Simulation summary

Formula & Space group & Theory & Result \\
\hline
La$_2$Cu$_2$In & P4/mbm & DFT (r2SCAN) & width of the hyperbolic range of photon energy 0.00 eV; chroma C* 5; lightness L* 78; redness a* -2; yellowness b* 5; least plasma energy over polarisations 3.05 eV \\
Pd$_2$HfIn & Fm$\bar{3}$m & DFT (r2SCAN) & width of the hyperbolic range of photon energy 0.00 eV; chroma C* 14; lightness L* 66; redness a* 14; yellowness b* -2; least plasma energy over polarisations 4.59 eV \\
Nb$_5$SiB$_2$ T2 phase & - & DFT (r2SCAN) & width of the hyperbolic range of photon energy 0.00 eV; chroma C* 3; lightness L* 77; redness a* -1; yellowness b* 3; least plasma energy over polarisations 2.96 eV \\
B2 NiAl & Pm-3m & DFT (r2SCAN) & width of the hyperbolic range of photon energy 0.00 eV; chroma C* 17; lightness L* 65.5; redness a* 2; yellowness b* -17; least plasma energy over polarisations 7.31 eV \\
Ba2Sn2Bi & Immm & r2SCAN+rVV10 & width of the hyperbolic range of photon energy 0.06 eV; chroma C* 6; lightness L* 77; redness a* -1; yellowness b* 6; least plasma energy over polarisations 1.44 eV \\
InSe & I4/mmm & r2SCAN+rVV10 & width of the hyperbolic range of photon energy 0.00 eV; chroma C* 5; lightness L* 76; redness a* -4; yellowness b* 2; share of sunlight that a flat surface absorbs 57 % \\
BaAu$_2$Sn$_2$ & P4/nmm & DFT (r2SCAN) & width of the hyperbolic range of photon energy 0.00 eV; chroma C* 3; lightness L* 77; redness a* 3; yellowness b* 2; least plasma energy over polarisations 3.62 eV \\
SrRhAl$_4$ & Pmma & r2SCAN+rVV10 & width of the hyperbolic range of photon energy 0.00 eV; chroma C* 2; lightness L* 79; redness a* 1; yellowness b* -1; least plasma energy over polarisations 3.26 eV \\
BiNiO$_3$ & P2$_1$/c & DFT (r2SCAN) & width of the hyperbolic range of photon energy 0.00 eV; chroma C* 7; lightness L* 60.3; redness a* 1; yellowness b* 7; share of sunlight that a flat surface absorbs 64 % \\
Nb6FeAl & Pm-3 & DFT (r2SCAN) & width of the hyperbolic range of photon energy 0.00 eV; chroma C* 4; lightness L* 84; redness a* 0.00; yellowness b* 4; least plasma energy over polarisations 2.95 eV \\
CuNi$_3$O$_6$ & Cmmm & DFT (r2SCAN) & width of the hyperbolic range of photon energy 0.00 eV; chroma C* 2; lightness L* 76; redness a* 2; yellowness b* 2; share of sunlight that a flat surface absorbs 52 % \\
La$_2$Ni$_5$Cu$_{12}$ & R$\bar{3}$m & DFT (r2SCAN) & width of the hyperbolic range of photon energy 0.00 eV; chroma C* 1; lightness L* 82.6; redness a* 0.00; yellowness b* 1; least plasma energy over polarisations 2.95 eV \\